{"compound": "Rh3Zn5", "space_group": "Pnma", "method": "PET-MAD, harmonic, on a structure that the potential relaxed and DFT didn't", "frequency of the softest zone-centre optic mode with a machine-learning interatomic potential (negative when imaginary) [1/cm]": 41, "maximum phonon frequency at Γ from a machine-learned interatomic potential (no NAC) [1/cm]": 259, "lowest cell-doubling zone-boundary phonon frequency (MLIP, imaginary modes shown as negative) [1/cm]": 22, "largest imaginary phonon frequency from a machine-learning potential (given as negative, 0 if none) [1/cm]": 0, "MLIP maximum phonon frequency [1/cm]": 259, "MLIP-predicted mean phonon wavenumber [1/cm]": 159}
{"compound": "AgBaNO5", "space_group": "C222_1", "method": "a learned potential, harmonic, on a structure that the potential relaxed and DFT didn't", "frequency of the softest zone-centre optic mode with a machine-learning interatomic potential (negative when imaginary) [1/cm]": 25, "maximum phonon frequency at Γ from a machine-learned interatomic potential (no NAC) [1/cm]": 1443, "lowest cell-doubling zone-boundary phonon frequency (MLIP, imaginary modes shown as negative) [1/cm]": -27, "largest imaginary phonon frequency from a machine-learning potential (given as negative, 0 if none) [1/cm]": -27, "MLIP maximum phonon frequency [1/cm]": 1491}
{"compound": "K2HfI6", "space_group": "I4/m", "method": "PET-MAD, harmonic (on a structure that the potential relaxed and DFT didn't)", "frequency of the softest zone-centre optic mode with a machine-learning interatomic potential (negative when imaginary) [1/cm]": -12, "maximum phonon frequency at Γ from a machine-learned interatomic potential (no NAC) [1/cm]": 144, "lowest cell-doubling zone-boundary phonon frequency (MLIP, imaginary modes shown as negative) [1/cm]": -14, "largest imaginary phonon frequency from a machine-learning potential (given as negative, 0 if none) [1/cm]": -14, "MLIP maximum phonon frequency [1/cm]": 172}
{"compound": "BaSrSnO4", "space_group": "P4/nmm", "method": "a learned potential, harmonic, on a structure that the potential relaxed and DFT didn't", "frequency of the softest zone-centre optic mode with a machine-learning interatomic potential (negative when imaginary) [1/cm]": 58, "maximum phonon frequency at Γ from a machine-learned interatomic potential (no NAC) [1/cm]": 685, "lowest cell-doubling zone-boundary phonon frequency (MLIP, imaginary modes shown as negative) [1/cm]": -50, "largest imaginary phonon frequency from a machine-learning potential (given as negative, 0 if none) [1/cm]": -50, "MLIP maximum phonon frequency [1/cm]": 788}
{"compound": "GdScWO6", "space_group": "P321", "method": "a learned potential, harmonic, on a structure that the potential relaxed and DFT didn't", "frequency of the softest zone-centre optic mode with a machine-learning interatomic potential (negative when imaginary) [1/cm]": 56, "maximum phonon frequency at Γ from a machine-learned interatomic potential (no NAC) [1/cm]": 831, "lowest cell-doubling zone-boundary phonon frequency (MLIP, imaginary modes shown as negative) [1/cm]": 30, "largest imaginary phonon frequency from a machine-learning potential (given as negative, 0 if none) [1/cm]": 0, "MLIP maximum phonon frequency [1/cm]": 841, "MLIP-predicted mean phonon wavenumber [1/cm]": 365}
{"compound": "LiGdO2", "space_group": "Cmc2_1", "method": "a learned potential, harmonic, on a structure that the potential relaxed and DFT didn't", "frequency of the softest zone-centre optic mode with a machine-learning interatomic potential (negative when imaginary) [1/cm]": 97, "maximum phonon frequency at Γ from a machine-learned interatomic potential (no NAC) [1/cm]": 679, "lowest cell-doubling zone-boundary phonon frequency (MLIP, imaginary modes shown as negative) [1/cm]": 28, "largest imaginary phonon frequency from a machine-learning potential (given as negative, 0 if none) [1/cm]": 0, "MLIP maximum phonon frequency [1/cm]": 707, "MLIP-predicted mean phonon wavenumber [1/cm]": 354}
{"compound": "cubic perovskite cesium lead triiodide", "system": "element: Cs", "method": "PET-MAD, harmonic (on a structure that the potential relaxed and DFT didn't)", "frequency of the softest zone-centre optic mode with a machine-learning interatomic potential (negative when imaginary) [1/cm]": -11, "maximum phonon frequency at Γ from a machine-learned interatomic potential (no NAC) [1/cm]": 81, "lowest cell-doubling zone-boundary phonon frequency (MLIP, imaginary modes shown as negative) [1/cm]": -25, "largest imaginary phonon frequency from a machine-learning potential (given as negative, 0 if none) [1/cm]": -25, "MLIP maximum phonon frequency [1/cm]": 137, "octahedral rotation mode frequency from a machine-learning interatomic potential (negative values denote imaginary modes) [1/cm]": -25}
{"compound": "TlVI4", "space_group": "P2/c", "method": "a learned potential, harmonic, on a structure that the potential relaxed and DFT didn't", "frequency of the softest zone-centre optic mode with a machine-learning interatomic potential (negative when imaginary) [1/cm]": -16, "maximum phonon frequency at Γ from a machine-learned interatomic potential (no NAC) [1/cm]": 226, "lowest cell-doubling zone-boundary phonon frequency (MLIP, imaginary modes shown as negative) [1/cm]": -16, "largest imaginary phonon frequency from a machine-learning potential (given as negative, 0 if none) [1/cm]": -16, "MLIP maximum phonon frequency [1/cm]": 241}
{"compound": "Tl3VI6", "space_group": "R3", "method": "a learned potential, harmonic, on a structure that the potential relaxed and DFT didn't", "frequency of the softest zone-centre optic mode with a machine-learning interatomic potential (negative when imaginary) [1/cm]": 26, "maximum phonon frequency at Γ from a machine-learned interatomic potential (no NAC) [1/cm]": 202, "lowest cell-doubling zone-boundary phonon frequency (MLIP, imaginary modes shown as negative) [1/cm]": 5, "largest imaginary phonon frequency from a machine-learning potential (given as negative, 0 if none) [1/cm]": -7, "MLIP maximum phonon frequency [1/cm]": 223}
{"compound": "CsFeMo2O8", "space_group": "C2/m", "method": "a learned potential, harmonic, on a structure that the potential relaxed and DFT didn't", "frequency of the softest zone-centre optic mode with a machine-learning interatomic potential (negative when imaginary) [1/cm]": 48, "maximum phonon frequency at Γ from a machine-learned interatomic potential (no NAC) [1/cm]": 961, "lowest cell-doubling zone-boundary phonon frequency (MLIP, imaginary modes shown as negative) [1/cm]": -5, "MLIP maximum phonon frequency [1/cm]": 979}
{"compound": "NbNi5Te2", "space_group": "I4/mmm", "system": "element: Ni", "method": "PET-MAD, harmonic (on a structure that the potential relaxed and DFT didn't)", "frequency of the softest zone-centre optic mode with a machine-learning interatomic potential (negative when imaginary) [1/cm]": 71, "maximum phonon frequency at Γ from a machine-learned interatomic potential (no NAC) [1/cm]": 265, "lowest cell-doubling zone-boundary phonon frequency (MLIP, imaginary modes shown as negative) [1/cm]": 23, "largest imaginary phonon frequency from a machine-learning potential (given as negative, 0 if none) [1/cm]": 0, "MLIP maximum phonon frequency [1/cm]": 284, "MLIP-predicted mean phonon wavenumber [1/cm]": 174}
{"compound": "FeOBr", "space_group": "Pmmn", "method": "PET-OMat, harmonic (on a structure that the potential relaxed and DFT didn't)", "frequency of the softest zone-centre optic mode with a machine-learning interatomic potential (negative when imaginary) [1/cm]": 58, "maximum phonon frequency at Γ from a machine-learned interatomic potential (no NAC) [1/cm]": 597, "lowest cell-doubling zone-boundary phonon frequency (MLIP, imaginary modes shown as negative) [1/cm]": 16, "largest imaginary phonon frequency from a machine-learning potential (given as negative, 0 if none) [1/cm]": 0, "MLIP maximum phonon frequency [1/cm]": 597, "MLIP-predicted mean phonon wavenumber [1/cm]": 240}
{"compound": "Lu2Fe17", "space_group": "R-3m", "method": "PET-OMat, harmonic, on a structure that the potential relaxed and DFT didn't", "frequency of the softest zone-centre optic mode with a machine-learning interatomic potential (negative when imaginary) [1/cm]": 76, "maximum phonon frequency at Γ from a machine-learned interatomic potential (no NAC) [1/cm]": 360, "lowest cell-doubling zone-boundary phonon frequency (MLIP, imaginary modes shown as negative) [1/cm]": 62, "largest imaginary phonon frequency from a machine-learning potential (given as negative, 0 if none) [1/cm]": 0, "MLIP maximum phonon frequency [1/cm]": 378, "MLIP-predicted mean phonon wavenumber [1/cm]": 188}
{"compound": "LaCrO4F", "space_group": "Pnma", "method": "a learned potential, harmonic, on a structure that the potential relaxed and DFT didn't", "frequency of the softest zone-centre optic mode with a machine-learning interatomic potential (negative when imaginary) [1/cm]": 8, "maximum phonon frequency at Γ from a machine-learned interatomic potential (no NAC) [1/cm]": 1014, "lowest cell-doubling zone-boundary phonon frequency (MLIP, imaginary modes shown as negative) [1/cm]": 13, "largest imaginary phonon frequency from a machine-learning potential (given as negative, 0 if none) [1/cm]": 0, "MLIP maximum phonon frequency [1/cm]": 1023, "MLIP-predicted mean phonon wavenumber [1/cm]": 357}
{"compound": "Cu2PtCl6", "space_group": "C2/m", "method": "a learned potential, harmonic, on a structure that the potential relaxed and DFT didn't", "frequency of the softest zone-centre optic mode with a machine-learning interatomic potential (negative when imaginary) [1/cm]": 77, "maximum phonon frequency at Γ from a machine-learned interatomic potential (no NAC) [1/cm]": 340, "lowest cell-doubling zone-boundary phonon frequency (MLIP, imaginary modes shown as negative) [1/cm]": 21, "largest imaginary phonon frequency from a machine-learning potential (given as negative, 0 if none) [1/cm]": 0, "MLIP maximum phonon frequency [1/cm]": 350, "MLIP-predicted mean phonon wavenumber [1/cm]": 188}
{"compound": "K2U3O9", "space_group": "P4mm", "method": "PET-OMat, harmonic (on a structure that the potential relaxed and DFT didn't)", "frequency of the softest zone-centre optic mode with a machine-learning interatomic potential (negative when imaginary) [1/cm]": 49, "maximum phonon frequency at Γ from a machine-learned interatomic potential (no NAC) [1/cm]": 482, "lowest cell-doubling zone-boundary phonon frequency (MLIP, imaginary modes shown as negative) [1/cm]": -42, "largest imaginary phonon frequency from a machine-learning potential (given as negative, 0 if none) [1/cm]": -42, "MLIP maximum phonon frequency [1/cm]": 756}
{"compound": "LiTaN2", "space_group": "P-3m1", "method": "PET-MAD, harmonic (on a structure that the potential relaxed and DFT didn't)", "frequency of the softest zone-centre optic mode with a machine-learning interatomic potential (negative when imaginary) [1/cm]": -182, "maximum phonon frequency at Γ from a machine-learned interatomic potential (no NAC) [1/cm]": 834, "lowest cell-doubling zone-boundary phonon frequency (MLIP, imaginary modes shown as negative) [1/cm]": -180, "largest imaginary phonon frequency from a machine-learning potential (given as negative, 0 if none) [1/cm]": -182, "MLIP maximum phonon frequency [1/cm]": 835}
{"compound": "Ca2CoO2Br2", "space_group": "I4/mmm", "method": "a learned potential, harmonic, on a structure that the potential relaxed and DFT didn't", "frequency of the softest zone-centre optic mode with a machine-learning interatomic potential (negative when imaginary) [1/cm]": 80, "maximum phonon frequency at Γ from a machine-learned interatomic potential (no NAC) [1/cm]": 624, "lowest cell-doubling zone-boundary phonon frequency (MLIP, imaginary modes shown as negative) [1/cm]": -26, "largest imaginary phonon frequency from a machine-learning potential (given as negative, 0 if none) [1/cm]": -26, "MLIP maximum phonon frequency [1/cm]": 712}
{"compound": "Sr2Sb2O2S3", "space_group": "C2", "method": "a learned potential, harmonic, on a structure that the potential relaxed and DFT didn't", "frequency of the softest zone-centre optic mode with a machine-learning interatomic potential (negative when imaginary) [1/cm]": 66, "maximum phonon frequency at Γ from a machine-learned interatomic potential (no NAC) [1/cm]": 649, "lowest cell-doubling zone-boundary phonon frequency (MLIP, imaginary modes shown as negative) [1/cm]": 27, "largest imaginary phonon frequency from a machine-learning potential (given as negative, 0 if none) [1/cm]": 0, "MLIP maximum phonon frequency [1/cm]": 656, "MLIP-predicted mean phonon wavenumber [1/cm]": 213}
{"compound": "Fe2O2F", "space_group": "C2/c", "method": "PET-OMat, harmonic (on a structure that the potential relaxed and DFT didn't)", "frequency of the softest zone-centre optic mode with a machine-learning interatomic potential (negative when imaginary) [1/cm]": -2091, "maximum phonon frequency at Γ from a machine-learned interatomic potential (no NAC) [1/cm]": 563, "lowest cell-doubling zone-boundary phonon frequency (MLIP, imaginary modes shown as negative) [1/cm]": -1813, "largest imaginary phonon frequency from a machine-learning potential (given as negative, 0 if none) [1/cm]": -2091, "MLIP maximum phonon frequency [1/cm]": 686}
{"compound": "BiBeCl5", "space_group": "C2/c", "method": "PET-MAD, harmonic, on a structure that the potential relaxed and DFT didn't", "frequency of the softest zone-centre optic mode with a machine-learning interatomic potential (negative when imaginary) [1/cm]": 19, "maximum phonon frequency at Γ from a machine-learned interatomic potential (no NAC) [1/cm]": 613, "lowest cell-doubling zone-boundary phonon frequency (MLIP, imaginary modes shown as negative) [1/cm]": 11, "largest imaginary phonon frequency from a machine-learning potential (given as negative, 0 if none) [1/cm]": 0, "MLIP maximum phonon frequency [1/cm]": 647, "MLIP-predicted mean phonon wavenumber [1/cm]": 202}
{"compound": "Nb2I7Cl", "space_group": "Cc", "method": "PET-MAD, harmonic (on a structure that the potential relaxed and DFT didn't)", "frequency of the softest zone-centre optic mode with a machine-learning interatomic potential (negative when imaginary) [1/cm]": 9, "maximum phonon frequency at Γ from a machine-learned interatomic potential (no NAC) [1/cm]": 347, "lowest cell-doubling zone-boundary phonon frequency (MLIP, imaginary modes shown as negative) [1/cm]": 6, "largest imaginary phonon frequency from a machine-learning potential (given as negative, 0 if none) [1/cm]": 0, "MLIP maximum phonon frequency [1/cm]": 347, "MLIP-predicted mean phonon wavenumber [1/cm]": 109}
{"compound": "Ba3La2Cu4O10", "space_group": "I4mm", "method": "PET-OMat, harmonic (on a structure that the potential relaxed and DFT didn't)", "frequency of the softest zone-centre optic mode with a machine-learning interatomic potential (negative when imaginary) [1/cm]": 33, "maximum phonon frequency at Γ from a machine-learned interatomic potential (no NAC) [1/cm]": 638, "lowest cell-doubling zone-boundary phonon frequency (MLIP, imaginary modes shown as negative) [1/cm]": -18, "largest imaginary phonon frequency from a machine-learning potential (given as negative, 0 if none) [1/cm]": -18, "MLIP maximum phonon frequency [1/cm]": 638}
{"compound": "KScBr4", "space_group": "P2/c", "method": "PET-MAD, harmonic (on a structure that the potential relaxed and DFT didn't)", "frequency of the softest zone-centre optic mode with a machine-learning interatomic potential (negative when imaginary) [1/cm]": 11, "maximum phonon frequency at Γ from a machine-learned interatomic potential (no NAC) [1/cm]": 279, "lowest cell-doubling zone-boundary phonon frequency (MLIP, imaginary modes shown as negative) [1/cm]": -5, "MLIP maximum phonon frequency [1/cm]": 308}